Calculated properties

According to HSE12, Cs₂SrMgBi₂ (P4̄m2) has a minimum optical phonon frequency ω_min at the Γ point (imaginary modes negative) of 39.20 cm^-1.